Within ωB97M-V//ωB97X-D3(BJ), gaseous Ti(NH2) (name: amidotitanium) is found to have a ΔE_relax (cation, neutral geometry → cation geometry) of -0.04 eV and an E(anion//anion) − E(anion//neutral) of -0.02 eV.
Within ωB97M-V//ωB97X-D3(BJ), gaseous SiCl(NHMe) (name: chloro(methylamido)silicon) is found to have a ΔE_relax (cation, neutral geometry → cation geometry) of -0.56 eV.
Within ωB97M-V//ωB97X-D3(BJ), gaseous BiH3 (name: bismuth trihydride) is found to have an E(cation//rearranged cation) − E(cation//neutral) of -1.36 eV.
gaseous TeCl(SMe) (name: chloro(methanethiolato)tellurium) was studied in ωB97M-V//ωB97X-D3(BJ), where its ΔE_relax (cation, neutral geometry → cation geometry) equals -0.24 eV and its E(anion//anion) − E(anion//neutral) equals -1.24 eV.
gaseous S(OH)(OEt) (name: ethoxo(hydroxo)sulfur) was studied in ωB97M-V//ωB97X-D3(BJ), where its ΔE_relax (cation, neutral geometry → cation geometry) equals -0.61 eV.
Within ωB97M-V//ωB97X-D3(BJ), gaseous TaOBr (name: bromooxotantalum) (remark: a ground state's spin is unsure) is found to have a ΔE_relax (cation, neutral geometry → cation geometry) of -0.26 eV and an E(anion//anion) − E(anion//neutral) of -0.09 eV.
gaseous BH2Et (name: ethylborane) was studied in ωB97M-V//ωB97X-D3(BJ), where its ΔE_relax (cation, neutral geometry → cation geometry) equals -1.13 eV.
Within ωB97M-V//ωB97X-D3(BJ), gaseous CrF4 (name: chromium tetrafluoride) is found to have a ΔE_relax (cation, neutral geometry → cation geometry) of -0.43 eV and an E(anion//anion) − E(anion//neutral) of -1.25 eV.
gaseous RuCl2(CO)3 (name: tricarbonyldichlororuthenium) was studied in ωB97M-V//ωB97X-D3(BJ), where its ΔE_relax (cation, neutral geometry → cation geometry) equals -0.45 eV and its E(anion//anion) − E(anion//neutral) equals -0.42 eV.
Within ωB97M-V//ωB97X-D3(BJ), gaseous GeMe(NMe2) (name: (dimethylamido)(methyl)germanium) is found to have a ΔE_relax (cation, neutral geometry → cation geometry) of -0.41 eV.
Within ωB97M-V//ωB97X-D3(BJ), gaseous ScH(vinyl)2 (name: hydridodivinylscandium) is found to have an E(cation//rearranged cation) − E(cation//neutral) of -3.59 eV and an E_anion(relaxed) − E_anion(vertical attachment) for an anion that rearranges of -0.24 eV.
Within ωB97M-V//ωB97X-D3(BJ), gaseous SiMe(NEt2) (name: (diethylamido)(methyl)silicon) is found to have a ΔE_relax (cation, neutral geometry → cation geometry) of -0.47 eV.
gaseous PCl2(OEt) (name: dichloro(ethoxy)phosphine) was studied in ωB97M-V//ωB97X-D3(BJ), where its ΔE_relax (cation, neutral geometry → cation geometry) equals -0.88 eV.
Within ωB97M-V//ωB97X-D3(BJ), gaseous FeOF2 (name: difluorooxoiron) (remark: a ground state's spin is unsure; spin-contaminated) is found to have a ΔE_relax (cation, neutral geometry → cation geometry) of -0.20 eV.
gaseous OsBr (name: osmium monobromide) was studied in ωB97M-V//ωB97X-D3(BJ), where its ΔE_relax (cation, neutral geometry → cation geometry) equals -0.01 eV and its E(anion//anion) − E(anion//neutral) equals -0.24 eV.
gaseous ZnCl(NEt2) (name: chloro(diethylamido)zinc) was studied in ωB97M-V//ωB97X-D3(BJ), where its ΔE_relax (cation, neutral geometry → cation geometry) equals -0.17 eV.
gaseous HfCp(NH2) (name: amido(cyclopentadienyl)hafnium) was studied in ωB97M-V//ωB97X-D3(BJ) (remark: spin-contaminated), where its ΔE_relax (cation, neutral geometry → cation geometry) equals -0.28 eV and its E(anion//anion) − E(anion//neutral) equals -0.02 eV.
gaseous ZrCl2(NEt2) (name: dichloro(diethylamido)zirconium) was studied in ωB97M-V//ωB97X-D3(BJ), where its E(cation//rearranged cation) − E(cation//neutral) equals -0.36 eV and its E(anion//anion) − E(anion//neutral) equals -0.09 eV.
gaseous GaH2(OSiMe3) (name: dihydrido(trimethylsiloxo)gallium) was studied in ωB97M-V//ωB97X-D3(BJ), where its ΔE_relax (cation, neutral geometry → cation geometry) equals -0.92 eV.
gaseous Zn(dmae) (name: (2-dimethylaminoethoxo)zinc) was studied in ωB97M-V//ωB97X-D3(BJ) (remark: the ion is at best metastable), where its ΔE_relax (cation, neutral geometry → cation geometry) equals -0.42 eV.
gaseous AuMe(CNMe) (name: methyl(methyl isocyanide)gold) was studied in ωB97M-V//ωB97X-D3(BJ), where its ΔE_relax (cation, neutral geometry → cation geometry) equals -0.19 eV.
gaseous AsH2(NH2) (name: aminoarsine) was studied in ωB97M-V//ωB97X-D3(BJ), where its ΔE_relax (cation, neutral geometry → cation geometry) equals -1.24 eV.
Within ωB97M-V//ωB97X-D3(BJ), gaseous SnH2(NH2) (name: amidodihydridotin) is found to have a ΔE_relax (cation, neutral geometry → cation geometry) of -0.93 eV and an E(anion//anion) − E(anion//neutral) of -0.64 eV.
gaseous As4 (name: tetraarsenic) was studied in ωB97M-V//ωB97X-D3(BJ), where its ΔE_relax (cation, neutral geometry → cation geometry) equals -0.45 eV.
gaseous Ir(acac)(CO)2 (name: (acetylacetonato)dicarbonyliridium) was studied in ωB97M-V//ωB97X-D3(BJ), where its ΔE_relax (cation, neutral geometry → cation geometry) equals -0.25 eV and its E(anion//anion) − E(anion//neutral) equals -0.21 eV.
Within ωB97M-V//ωB97X-D3(BJ), gaseous SiH2(OtBu) (name: (tert-butoxo)dihydridosilicon) is found to have a ΔE_relax (cation, neutral geometry → cation geometry) of -1.09 eV and an E(anion//anion) − E(anion//neutral) of -0.73 eV.
gaseous MoHCl (name: chlorohydridomolybdenum) was studied in ωB97M-V//ωB97X-D3(BJ), where its E(cation//rearranged cation) − E(cation//neutral) equals -0.62 eV and its E(anion//anion) − E(anion//neutral) equals -0.69 eV.
gaseous C6H5Br (name: bromobenzene) was studied in ωB97M-V//ωB97X-D3(BJ), where its ΔE_relax (cation, neutral geometry → cation geometry) equals -0.17 eV.
gaseous BiMe2 (name: dimethylbismuth) was studied in ωB97M-V//ωB97X-D3(BJ), where its ΔE_relax (cation, neutral geometry → cation geometry) equals -0.04 eV and its E(anion//anion) − E(anion//neutral) equals -0.05 eV.
gaseous PhNHMe (name: N-methylaniline) was studied in ωB97M-V//ωB97X-D3(BJ), where its ΔE_relax (cation, neutral geometry → cation geometry) equals -0.28 eV.
Within ωB97M-V//ωB97X-D3(BJ), gaseous Mg(SH)2 (name: bis(sulfanyl)magnesium) is found to have a ΔE_relax (cation, neutral geometry → cation geometry) of -0.40 eV and an E(anion//anion) − E(anion//neutral) of -0.54 eV.
gaseous Rh(Me-amd)(cod) (name: (1,5-cyclooctadiene)(N,N'-dimethylacetamidinato)rhodium) was studied in ωB97M-V//ωB97X-D3(BJ), where its ΔE_relax (cation, neutral geometry → cation geometry) equals -0.43 eV.